Calculated properties

Q: What does HSE06 hybrid DFT give for ruthenium iridium oxide (RuIrO4) [Cmmm, no. 65]?
A: The computed least direct gap is 0.34 eV.

Task: estimate the r2SCAN meta-GGA result for sodium gallium fluoride (Na6GaF12) [R-3, no. 148].
Answer: energy above hull 31 meV/atom, cohesive energy 3.54 eV/atom and density 2.92 g/cm³

Task: estimate the r²SCAN+U result for barium indium uranium bromide (BaIn2UBr8) [P2/m, no. 10].
Answer: nearest neighbours (U–Br) 2.72 Å, nearest neighbours (In–Br) 3.05 Å and nearest neighbours (Ba–Br) 3.20 Å

Q: What does r2SCAN meta-GGA give for strontium zinc oxysulfide (SrZnOS) [P2_12_12_1, no. 19]?
A: The energy above hull is 42 meV/atom, the cohesive energy is 4.28 eV/atom and the density is 4.41 g/cm³.

Task: estimate the r²SCAN+rVV10 result for PS2 [P2_1, no. 4].
Answer: electron density of states mass 1.3 m_e, effective density of conduction states at 300 K 3.7e+19 per cm³, distance to the next conduction band 0.22 eV, hole mass 1.4 m_e, hole density of states mass 2.1 m_e and effective density of valence states at 300 K 7.5e+19 per cm³

Q: What does r²SCAN+U give for cadmium gallium chromium oxide (Cd2Ga3CrO8) [R-3m, no. 166]?
A: The field gradient Vzz (Cd) is -0.63 ×10²¹ V/m², the field gradient's asymmetry (Cd) is 0.00, the field gradient Vzz (Ga) is -3.81 ×10²¹ V/m², the field gradient's asymmetry (Ga) is 0.05, the quadrupole coupling size (Ga) is 15.8 MHz and the highest NQR line (Ga) is 7.88 MHz.

Q: What does r2SCAN meta-GGA give for Li4PbGeO6 [C2, no. 5]?
A: The electron density of states mass is 0.56 m_e, the effective density of conduction states at 300 K is 1.1e+19 per cm³, the distance to the next conduction band is 3.36 eV, the hole mass is 2.1 m_e, the hole density of states mass is 3.8 m_e and the effective density of valence states at 300 K is 1.9e+20 per cm³.

Task: estimate the r²SCAN+rVV10 result for thallium cerium manganese selenide (Tl3CeMn2Se6) [C2/m, no. 12].
Answer: nearest neighbours (Mn–Se) 2.65 Å, nearest neighbours (Ce–Se) 2.86 Å and nearest neighbours (Tl–Se) 3.17 Å

Task: estimate the r2SCAN meta-GGA result for ruthenium monoboride (RuB) [Immm, no. 71].
Answer: plasma frequency 5.89 eV, rms Fermi velocity 6.84 ×10⁵ m/s, resistivity times mean free path 9.98 ×10⁻¹⁶ Ω m², lowest plasma frequency 3.28 eV, highest plasma frequency 6.96 eV and resistivity times mean free path along best axis 6.77 ×10⁻¹⁶ Ω m²

Task: estimate the r2SCAN meta-GGA result for the La-Zr-Ti compound LaZrTi [P4/nmm, no. 129].
Answer: plasma frequency 3.50 eV, rms Fermi velocity 3.35 ×10⁵ m/s, resistivity times mean free path 14.0 ×10⁻¹⁶ Ω m², lowest plasma frequency 2.86 eV, highest plasma frequency 3.78 eV and resistivity times mean free path along best axis 12.0 ×10⁻¹⁶ Ω m²

Q: What does r²SCAN+U give for lanthanum titanium oxide (La5Ti4O15) [P2_1/c, no. 14]?
A: The bulk over shear modulus is 2.41, the longitudinal sound speed is 6.28 km/s, the transverse sound speed is 3.25 km/s, the mean sound speed is 3.64 km/s, the Debye temperature is 469 K and the minimum lattice thermal conductivity is 1.3 W/(m K).

Task: estimate the r²SCAN+U result for Y2MgVO6 [R-3].
Answer: energy above hull 70 meV/atom and density 5.24 g/cm³